DFT results

Crystal & Theory & Optical dielectric constant calculated with r2SCAN & lab value \\
\hline
zinc-blende GaP & DFT (r2SCAN) & 9.36 & electronic permittivity 9.1 (300 K) \\